Calculated properties

## AuCuF6 in R-3
PET-MAD-S 1.6+D3(BJ) (machine-learned potential) results
bulk modulus: 26 GPa

## Cu<sub>2</sub>NiPd<sub>3</sub> in #123
GGA-PBEsol results
bulk modulus: 192 GPa

## BiSc<sub>2</sub>Te in #12
r²SCAN results
bulk modulus: 64 GPa

## CsSmS2 in P63/mmc
SevenNet-l3i5 (machine-learned potential) results
bulk modulus: 38 GPa

## ZrNb3CN3 in P3m1
PET-OMat-S (machine-learned potential) results
bulk modulus: 284 GPa

## NaLi3Cu2As2 in Pm
GGA-PBEsol results
bulk modulus: 41 GPa

## CoFe<sub>3</sub>Mo in #1
GGA-PBEsol results
bulk modulus: 229 GPa

## CdAlInO4 in Imma
r²SCAN results
bulk modulus: 163 GPa

## MgCa<sub>5</sub>S<sub>6</sub> in #12
GGA-PBEsol results
bulk modulus: 64 GPa

## Sn2PbCdS4 in P4/mmm
PET-MAD-S 1.6 (machine-learned potential) results
bulk modulus: 58 GPa

## ZnSnO3 in R-3c
MACE-MPA-0 (machine-learned potential) results
bulk modulus: 167 GPa

## Ti<sub>2</sub>Zr<sub>2</sub>C<sub>3</sub> in #12
PET-OMat-S (machine-learned potential) results
bulk modulus: 167 GPa